compound; space group; functional; remark; E_mix (ref. SnPtS₃Se and SnPtS₃Te, both P3m1) [meV atom⁻¹]
Sn₂Pt₂S₆TeSe; Cm, monoclinic; LDA; doubtful: it includes the strain energy of another functional's geometry; -0.676